Calculated properties

With TASK, we obtain for BaY2NiO5 [P4/mbm] a computed offset of the lowest direct gap above the band gap from the TASK meta-GGA of 0.05 eV.
Calculations on HgSnCl6 [P312] with TASK yield a computed offset of the lowest direct gap above the band gap from the TASK meta-GGA of 0.40 eV.
With TASK, we obtain for Li2PtCl6 [P-31m] a computed offset of the lowest direct gap above the band gap from the TASK meta-GGA of 0.03 eV.
Calculations on BaY2MgO5 [Immm] with TASK yield a computed offset of the lowest direct gap above the band gap from the TASK meta-GGA of 0.00 eV.